Simulation summary

antipolar orthorhombic (Pbca) ZrO2 with Nd on 6.25% of the cation sites and compensating vacancies on 1.56% of the O sites (clamped to the polar phase's (111) plane at 0% biaxial strain, in its own lowest orientation, one quasi-random Zr30Nd2O63 cell) was studied in r2SCAN+rVV10, where its average Bader charge of Nd equals 2.20 e, its average Bader charge of Zr equals 2.69 e and its average Bader charge of O equals -1.35 e.